Crystal, Space group, Functional, Mixing energy relative to MgCd2ZnTe4 and MgCd2ZnS4 in the P-42m structure [meV/atom]
ordered Mg0.25Cd0.5Zn0.25Te0.5S0.5, No. 35, SCAN+rVV10, 47.35